At the HSE06 level, V6N (#162) shows an E_f of -0.3 eV atom⁻¹.
According to PET-MAD-S 1.6+D3(BJ) (machine-learned potential), Ga3Al4As7 (#160) has a bulk elastic modulus of 69 GPa.
According to PBEsol, Tl2At3 (#141) (remark: without LO-TO splitting) has a highest optical phonon frequency at Γ of 106 cm-1.
At the MN15-L level, HfRu2Sb (#123) shows a computed band gap E_g of 0.0 eV.
According to r2SCAN, CdMgS2 (Pmn21) (-2.4% uniaxial strain along [001]) has a minimum optical phonon frequency ω_min at the Γ point (imaginary modes negative) of 51.98 cm-1, a mean clamped-ion dielectric constant of 4.519 and an orientationally averaged refractive index in the long-wavelength limit of 2.126.
According to r2SCAN, Hf2N2Te (#71) has a volume per atom of 19 Å^3/atom.
At the TASK level, MgCu2SnTe4 (#82) shows a computed band gap E_g of 0.4 eV.
At the r²SCAN+rVV10 level, NbNi2Si3 (#115) shows an E_f of -0.4 eV atom⁻¹.